Simulation summary

[r2SCAN] rhombohedral ScAuO₂ [R3̄m], temperature: 300: lattice thermal conductivity along c at 300 K by the Boltzmann equation in r2SCAN = 21.83 W/(m K)
[DD-RSH-CAM] rhombohedral Be₇SiN₆ [R3̄m]: calculated excess of the least direct gap over the band gap by DD-RSH-CAM = 0.00 eV
[HSE06] trigonal TaSn₃Nd₃PbO₁₄ [P3₁21] (remark: 4f levels left out): calculated band gap = 3.70 eV
[r2SCAN+rVV10] Au3AsS3 [R3c], temperature: 300: lattice thermal conductivity along c at 300 K by the Boltzmann equation in r2SCAN = 1.01 W/(m K)
[DD-r2SCANH with spin-orbit coupling] monoclinic antimony thiophosphate (SbPS₄) [C2]: excess of the least direct gap over the band gap by DD-r2SCANH = 0.12 eV
[strained cells' levels (r2SCAN, without spin-orbit coupling)] tetragonal ZnHg₃S₄ [I4̄2m], temperature: 600, bands: hse06, carriers: electrons, doping: 19: electrons' deformation potential = 4.8 eV
[r2SCAN] monoclinic Mo₂VCa₂Rb₃O₁₂ [Cc]: shear modulus = 23 GPa, Young's modulus = 58 GPa
[r2SCAN] rhombohedral SnCaN₂ [R3̄m]: mean linear thermal expansion at 300 K in the full quasi-harmonic approximation by r2SCAN = 9.2 10⁻⁶/K, share of the positive part of the expansion at 300 K that modes with a negative Grüneisen parameter cancel, by r2SCAN = 0.00 %, ratio of the lattice thermal conductivity to the linear expansion at 300 K in r2SCAN = 1.86 MW/m
[r2SCAN] tetragonal Pd₄Mn [I4/m]: density = 10.69 g/cm³, energy above competing phases = 9 meV/atom, cohesive energy = 4.22 eV/atom, states at Fermi level = 0.97 per eV per atom
[vdW-DF3-opt2] ScTe3 [Cmcm]: formation energy = -0.73 eV per atom
[HSE06] hexagonal Ta₃Sc₂DyN₆ [P6₃/mcm] (remark: 4f levels left out): calculated band gap = 0.00 eV
[r2SCAN] elpasolite-type InAgCs₂F₆: shear modulus = 15 GPa, Young's modulus = 41 GPa
[r2SCAN] hexagonal Nb₄As₃N [P6₃/mmc], (112̄2) face: surface energy = 1.85 J/m²
[r2SCAN, at 300 K with vibrations] B3O3N [R32]: volume at 300 K with vibrations by r2SCAN = 9.69 Å³ per atom
[r2SCAN+rVV10] TlYTe4 [I4/mcm]: net magnetic moment = 0.00 μB per atom
[Boltzmann equation in r2SCAN+U] orthorhombic vanadium(II) fluoride (VF₂) [Pmn2₁], temperature: 300: mean width of the phonons, as a share of their frequency, in r2SCAN+U at 300 K = 1.4 %, share of the lattice thermal conductivity that is tunnelling between modes at 300 K by the Boltzmann equation in r2SCAN+U = 10.00 %
[r2SCAN+rVV10] monoclinic Hg₃Tl₂S₄ [C2/c]: shear modulus = 14 GPa, Young's modulus = 36 GPa
[HSE06] cubic rhodium sesquioxide (Rh₂O₃) [Ia3̄]: frequency of the strongest infrared line in HSE06 = 579 cm⁻¹, strength of the strongest infrared line in HSE06 = 722 km/mol per formula unit, strength per volume of all the infrared lines in HSE06 = 37.49 km/mol per Å³, share of the strongest infrared line in the strength of all, in HSE06 = 36 %, highest vibration at Γ, without the longitudinal shift, in HSE06 = 706 cm⁻¹
[r2SCAN] orthorhombic Al₃Ru₆Fe₂Li [Immm], (001) face: surface energy = 2.49 J/m²
[r2SCAN+rVV10] orthorhombic GeOsSe [Pmn2₁], (010) face: surface energy = 1.49 J/m²
[HSE06 with spin-orbit coupling] trigonal PbSb₄Te₇ [P3̄m1]: band gap by HSE06 with spin-orbit coupling = 0.17 eV, inversion energy by HSE06 (negative if inverted) = -0.18 eV, topological band gap by HSE06 = 0.17 eV
[r2SCAN+rVV10] hexagonal Mo₃W₃Cs₂Te₆ [P6̄]: bulk modulus = 32 GPa
[r2SCAN] trigonal AlMo₂Si₃ [P3₁12]: shear modulus = 156 GPa, Young's modulus = 375 GPa
[r2SCAN+rVV10] BiSb3Te6 [C2/m]: formation energy = -0.17 eV per atom
[r2SCAN] tetragonal MoTa [P4/nmm], (113) face: work function = 3.79 eV
[r2SCAN] monoclinic La₄BaO₆ [C2/m]: least plasma energy over polarisations = 0.29 eV, ratio of the second-greatest to the greatest of the three principal plasma energies = 0.93, share of sunlight that a flat surface absorbs = 62 %, transmittance of daylight through a film 10 nm thick = 86 %, plasmonic quality −ε1/ε2 at 633 nm = 0.28, reflectance at 633 nm = 28 %
[Boltzmann equation in r2SCAN] chalcopyrite zinc silicon nitride, temperature: 300: mean lattice thermal conductivity in r2SCAN at 300 K = 54.0 W/(m K), lattice thermal conductivity in its worst direction at 300 K by the Boltzmann equation in r2SCAN = 52.08 W/(m K), ratio of the best direction's lattice thermal conductivity to the worst's at 300 K by the Boltzmann equation in r2SCAN = 1.11, mean width of the phonons, as a share of their frequency, at 300 K by the Boltzmann equation in r2SCAN = 0.70 %, share of the lattice thermal conductivity that is tunnelling between modes at 300 K by the Boltzmann equation in r2SCAN = 0.34 %
[r2SCAN+rVV10] monoclinic In₃Li₂NaSe₃S₃ [Cm]: net magnetic moment = 0.00 μB per atom
[r2SCAN+rVV10, from the Fermi surface] Cs4Pd [P-6m2]: mean plasma frequency = 1.89 eV
[anisotropic Eliashberg theory in r2SCAN] tetragonal Al₂Ga₂Cu [I4/mmm], spin-orbit: if heavy: superconducting temperature by anisotropic Eliashberg theory in r2SCAN, with any correction for spin-orbit coupling = 1.4 K
[r2SCAN+rVV10] orthorhombic Hg₃Te₂S [Imm2]: volume = 31.4 Å³ per atom
[r2SCAN+D4] Ag(C3H4N2)2(BF4) [P-1], (100) surface: surface energy = 0.14 J/m²